We ran r2SCAN+SOC on a neutral Ge vacancy (site 1 of 3) in La2NiAu3Ge4 (P-4m2) (30-atom cell, from the pure elements) (remark: doubtful: it includes the strain energy of another functional's geometry) and found that its defect formation enthalpy ΔHf is 0.32 eV.